Calculated properties

LDA run on HMnCl3, In_{Mn} in a sheet, 1 in 6 (remark: not the ground state; doubtful) finished: conduction band minimum below the vacuum level = 5.36 eV
HSE06 run on CdK2SiTe4, (100) slab, about 13 Å thick (on the ordered crystal's own axes) finished: computed direct band gap = 2.139 eV
BLYP run on tetragonal BiSn5Y8 in I-4, no. 82, neutral Y_{Sn} (site 2 of 2), 28-atom cell finished: D(E) averaged from about 0.4 eV below to about 0.4 eV above E_F = 0.809 states/eV per atom
PBEsol run on rhombohedral Ga4PSb3 in R3m, no. 160, Sn_{Sb} (site 2 of 3), 1 in 12 finished: D(E) averaged from about 0.4 eV below to about 0.4 eV above E_F = 0.132 states/eV per atom
HSE06 run on triclinic GaIn3La4O12 in P-1, no. 2 finished: atomic volume = 13.5 Å3/atom
TM run on GaAg2SrSi, (100) slab, about 9 Å thick (on the ordered crystal's own axes) finished: D(E) averaged from about 0.2 eV below to about 0.2 eV above E_F = 0.363 states/eV per atom
BEEF-vdW run on tetragonal Zr5Se4 in I4/m, no. 87, (110)-oriented surface, 7.3 Å film (remark: doubtful: it includes the strain energy of another functional's geometry) finished: surface energy σ = 0.56 J m⁻²
vdW-DF run on orthorhombic Al3CuSc2YGe2 in Amm2, no. 38, (010)-oriented surface, 5.9 Å film finished: D(E) averaged from about 0.2 eV below to about 0.2 eV above E_F = 0.279 states/eV per atom